DFT results

At the transition-state theory on HSE06-D3(BJ)//r2SCAN+rVV10 level, the etch step (*Ge)2(*SiF)SiF + HF(g) → (*Ge)(*SiF)SiF2 + *GeH (HF breaking the Si-Ge back bond; Ge in place of two of the site's Si neighbours) on (2×1) Si(100) with one fluorine atom chemisorbed on each atom of the surface dimers (periodic slab with a lateral area of 1.18 nm²) (remark: r2SCAN+rVV10 missed its lab check on barriers) shows a log10 of the rate of passage through the TS in s⁻¹ per free site from the gas-phase reactant at 1 Torr and 25 °C of -17.8, a log10 of the rate of passage through the TS in s⁻¹ per free site from the gas-phase reactant at 1 Torr and 250 °C of -9.0, a log10 of the rate of passage through the TS in s⁻¹ per free site from the gas-phase reactant at 1 Torr and 600 °C of -4.2, a common logarithm of the rate coefficient in s⁻¹ for crossing the barrier from the adsorbed state at 25 °C of -13.1, a common logarithm of the rate coefficient in s⁻¹ for crossing the barrier from the adsorbed state at 250 °C of -2.4 and a common logarithm of the rate coefficient in s⁻¹ for crossing the barrier from the adsorbed state at 600 °C of 3.3.

At the transition-state theory on RPBE//r2SCAN+rVV10 level, the etch step (*O)2GeF2 + H2O(g) → (*O)GeF2(OH) + *OH (H2O breaking the Ge-O back bond; once the site has reacted with 1 HF; Ge in place of the reacting Si atom) on α-cristobalite SiO2(101) with 4.9 single silanols per nm² (1.63 nm² cell) (remark: r2SCAN+rVV10 missed its lab check on barriers) shows a log10 of the rate of passage through the TS in s⁻¹ per free site from the gas-phase reactant at 1 Torr and 25 °C of -10.5, a log10 of the rate of passage through the TS in s⁻¹ per free site from the gas-phase reactant at 1 Torr and 250 °C of -5.5 and a log10 of the rate of passage through the TS in s⁻¹ per free site from the gas-phase reactant at 1 Torr and 600 °C of -2.8.

At the transition-state theory on HSE06-D3(BJ)//r2SCAN+rVV10 level, the reaction N-Hf(NMe2)3* + NH3 → N-Hf(NH2)(NMe2)2* + HNMe2 (co-reactant's ligand exchange; following N-H* + Hf(NMe2)4 → N-Hf(NMe2)3* + HNMe2; the grafted Hf is bonded to one NH and one NH2 of the surface) on β-Si3N4(0001) surface with 6.0 NH2/nm² and 6.0 NH/nm² (1.50 nm² slab cell) (remark: r2SCAN+rVV10 missed its lab check on barriers) shows a log rate (base 10, s⁻¹ per free site) with the gas at 1 Torr as the initial state, at 100 °C of 0.1, a log rate (base 10, s⁻¹ per free site) with the gas at 1 Torr as the initial state, at 200 °C of 0.5, a log rate (base 10, s⁻¹ per free site) with the gas at 1 Torr as the initial state, at 300 °C of 0.8, a log rate (base 10, s⁻¹ per free site) with the gas at 1 Torr as the initial state, at 400 °C of 1.1, a log10 of the rate coefficient in s⁻¹ for crossing the barrier out of the adsorbed state at 100 °C of 2.3 and a log10 of the rate coefficient in s⁻¹ for crossing the barrier out of the adsorbed state at 200 °C of 4.5.

According to transition-state theory on r2SCAN+rVV10, the reaction SiH3CH3(g) → SiH2CH3* + H* (dissociative adsorption) at two bonded surface atoms (bare Ge and bare Ge) on otherwise H-passivated Ge(110) surface (1.36 nm² slab cell) (remark: this method missed its lab check on barriers) has a log rate (base 10, s⁻¹ per free site) with the gas at 1 Torr as the initial state, at 300 °C of -1.3, a log rate (base 10, s⁻¹ per free site) with the gas at 1 Torr as the initial state, at 400 °C of -0.8, a log rate (base 10, s⁻¹ per free site) with the gas at 1 Torr as the initial state, at 500 °C of -0.5, a log10 of the rate coefficient in s⁻¹ for crossing the barrier out of the adsorbed state at 300 °C of 6.0, a log10 of the rate coefficient in s⁻¹ for crossing the barrier out of the adsorbed state at 400 °C of 6.9 and a log10 of the rate coefficient in s⁻¹ for crossing the barrier out of the adsorbed state at 500 °C of 7.5.

At the transition-state theory on rev-vdW-DF2//r2SCAN+rVV10 level, the etch step *AsH + HBr(g) → Br (on 2 Ga) + *AsH-H (HBr splitting its H-Br bond) on GaAs(100)-(2×2), ending in As dimers with one H each (lateral cell area of 1.28 nm²) (remark: not checked against measurements) shows a lg(r/s⁻¹) per free surface site at 25 °C, starting from the gas at a pressure of 1 Torr of -1.8, a lg(r/s⁻¹) per free surface site at 250 °C, starting from the gas at a pressure of 1 Torr of 0.3, a lg(r/s⁻¹) per free surface site at 600 °C, starting from the gas at a pressure of 1 Torr of 1.5, a log10 of the unimolecular rate constant in s⁻¹ at 25 °C, adsorbed state to transition state of 3.0, a log10 of the unimolecular rate constant in s⁻¹ at 250 °C, adsorbed state to transition state of 7.1 and a log10 of the unimolecular rate constant in s⁻¹ at 600 °C, adsorbed state to transition state of 9.4.

According to transition-state theory on HSE06-D3(BJ)//r2SCAN+rVV10, the etch step Cl2(g) → Cl (held as an anion, near the surface but with no covalent bond to it) + Cl (on the site's own Si and its neighbour Ge), with the surface's Si-Ge (the named bond) parted (the first reaction of Cl2 near the Si-Ge dimer bond of (*Ge)(*GeCl)(*Si)SiCl) on Si0.5Ge0.5(100) 2×1 with a single Cl bonded to each dimer atom (lateral cell area of 1.22 nm²) (remark: r2SCAN+rVV10 missed its lab check on barriers; another bond may react more easily; one random arrangement of the alloy) has a lg(r/s⁻¹) per free surface site at 25 °C, starting from the gas at a pressure of 1 Torr of -6.4, a lg(r/s⁻¹) per free surface site at 250 °C, starting from the gas at a pressure of 1 Torr of -2.6, a lg(r/s⁻¹) per free surface site at 600 °C, starting from the gas at a pressure of 1 Torr of -0.4, a log10 of the unimolecular rate constant in s⁻¹ at 25 °C, adsorbed state to transition state of 0.3 and a log10 of the unimolecular rate constant in s⁻¹ at 250 °C, adsorbed state to transition state of 5.2.

According to transition-state theory on rev-vdW-DF2//r2SCAN+rVV10, the reaction SiH4(g) → SiH3* + H* (dissociative adsorption) at two neighbouring atoms of a step's edge (bare C and bare C) on otherwise hydrogen-terminated 4H-SiC(0001) surface with steps one bilayer high (2.62 nm² slab cell) (remark: r2SCAN+rVV10 missed its lab check on barriers; a spin crossing wasn't calculated; its electronic state is in doubt) has a log rate (base 10, s⁻¹ per free site) with the gas at 1 Torr as the initial state, at 1100 °C of 4.5 and a log rate (base 10, s⁻¹ per free site) with the gas at 1 Torr as the initial state, at 1350 °C of 4.6.